Task: estimate the rev-vdW-DF2 result for Ru(CO)5 adsorbed on Ru(0001) precovered with 10.1 H per nm² (1.59 nm² cell) (remark: a ligand is bound by another atom than usual; an adsorbed state may be short-lived; it may split as it lands; the search may have missed a lower arrangement of the layer).
Answer: shortest bond between an Ru atom of the adsorbate and an Ru atom of the surface 2.62 Å, d_min(C–Ru), adsorbate C to surface Ru 2.03 Å, d_min(O–Ru), adsorbate O to surface Ru 2.21 Å, length of the Ru–O bond in the adsorbed state 2.32 Å, length of the longest C-O bond within the adsorbed species 1.25 Å and length of the longest Ru-C bond within the adsorbed species 2.30 Å